We ran revTPSS on γ-TiAl (space group P4/mmm) and found that its D(E) averaged from about 0.2 eV below to about 0.2 eV above EF is 0.861 states/eV per atom and its Fermi-surface average of vF is 3.823 10⁵ m/s.
We ran PBEsol on CoNiGeSi (space group Pmn21) and found that its D(E) averaged from about 0.2 eV below to about 0.2 eV above EF is 0.393 states/eV per atom.
When Hf5Li (space group P-62m) is calculated with r²SCAN, the D(E) averaged from about 0.2 eV below to about 0.2 eV above EF is 1.068 states/eV per atom.
We ran PBEsol on FeSb2 (space group Pnnm) (remark: doubtful) and found that its D(E) averaged from about 0.2 eV below to about 0.2 eV above EF is 0.490 states/eV per atom.